DFT results

| formula | symmetry | case | functional | remark | result |
|---|---|---|---|---|---|
| Rb2SeBr4I2 | C2/m, monoclinic | - | GGA-PBEsol | doubtful | hole mass (harmonic mean over directions) 1.016 m_e |
| Fr2CuF5 | P4/mmm, tetragonal | - | PBEsol+SOC | - | magnetic moment 0.11 μB per atom |
| NaZn2GaO4 | I-42m | -1% biaxial strain in the (110) plane | GGA-PBEsol | without LO-TO splitting | highest zone-center phonon 636 cm⁻¹ |
| SiS2 | Ibam, orthorhombic | - | HSE | - | lowest optical phonon at the zone centre (negative if imaginary) -56.76 cm⁻¹ |
| NbCuIn2 | P4/mmm | - | GGA-PBEsol | - | formation energy 0.01 eV per atom |
| Cd2Zn2SeTe3 | R3m | - | GGA-PBEsol | - | lowest optical phonon at the zone centre (negative if imaginary) 27.68 cm⁻¹; mean lattice thermal conductivity at 300 K 5.092 W/(m K); lattice thermal conductivity across the c axis at 300 K 5.460 W/(m K); mean lattice thermal conductivity at 300 K with a single isotope of each element 5.204 W/(m K) |
| Al2ZnGeO6 | R3, rhombohedral | - | GGA-PBEsol | - | lowest optical phonon at the zone centre (negative if imaginary) 131.0 cm⁻¹ |
| CaLiScIn | F-43m | - | BEEF-vdW | without LO-TO splitting | highest zone-center phonon 199 cm⁻¹ |
| MgHg2Zn3S6 | P3m1, trigonal | - | HSE | - | lattice constant a 3.972 Å; lattice constant c 19.62 Å; density 5.042 g/cm³; mean distance to the nearest neighbour 2.400 Å; shortest distance from S to its first shell of neighbours 2.345 Å; longest distance from S to its first shell of neighbours 2.534 Å |
| Hg4CdSe4Te | Imm2, orthorhombic | fixed Hg4ZnSe4Te cell | HSEsol | - | calculated band gap 0.00 eV |
| Cr2In | I4/mmm, tetragonal | - | PET-OMat-S (machine-learned potential) | - | elastic constant C44 85.29 GPa; Poisson's ratio (Hill average) 0.191; longitudinal speed of sound in a polycrystal 4.604 km/s; transverse speed of sound in a polycrystal 2.846 km/s; elastic Debye temperature 380.5 K |
| Cs2PbBr4 | C2/m, monoclinic | (010) biaxial strain, ε = +2% | r²SCAN | - | volume 41.4 Å³ per atom |
| antiperovskite Ti3InN | - | - | GGA-PBEsol | - | formation energy -1.00 eV per atom |
| Y3Ni2Cu | P4/mmm, tetragonal | - | r²SCAN | - | lowest optical phonon at the zone centre (negative if imaginary) 60.82 cm⁻¹ |
| CaZrO3 | R3c, rhombohedral | - | rigid-ion Morse (force field) | without LO-TO splitting | highest zone-center phonon 906 cm⁻¹ |
| Au2MnGeS4 | I-4, tetragonal | fixed Ag2MnGeS4 cell | HSE | - | magnetic moment 0.00 μB per atom |